At the r2SCAN+rVV10 with HSE06 band edges level, Tb at the Ag position in Ga2Ag2Te3Se (C2) (remark: further charges may be stable) shows a zero-phonon transition energy for hole capture by the q = 0 defect of 0.94 eV, a reorganization energy for hole capture by the q = 0 defect of 0.22 eV, an average phonon energy for hole capture in charge state 0 of 13 meV, a Huang–Rhys factor (lower bound) for hole capture in the 0 charge state of 16.4, a ΔEb (classical, nonradiative hole capture, q = 0) of 0.60 eV and an emission maximum assuming radiative hole capture by a center of charge 0 of 0.72 eV.

According to r2SCAN+rVV10 with HSE06 band edges, interstitial O in Ge3Sb2O9 (P63/m) (remark: further charges may be stable) has an unpaired electron count at charge 0 of 0.00, an unpaired electron count at charge -1 of 1 and an unpaired electron count at charge -2 of 0.00.